Task: estimate the DFT (r2SCAN) result for Mg4 Sc1 Y3 (space group P4/mmm).
Answer: average QTAIM charge of Y 1.00 e, average QTAIM charge of Sc 0.88 e and average QTAIM charge of Mg -0.97 e

Task: estimate the r2SCAN+U result for F6 Fe2 Zn1 (space group P42/mnm).
Answer: EFG tensor eigenvalue Vzz for Zn 3.32 ×10²¹ V/m², Zn quadrupolar asymmetry parameter ηQ 0.91, Zn quadrupolar coupling magnitude 9.78 MHz, highest NQR transition frequency for Zn 2.62 MHz, EFG tensor eigenvalue Vzz for Fe 17.3 ×10²¹ V/m² and Fe quadrupolar asymmetry parameter ηQ 0.25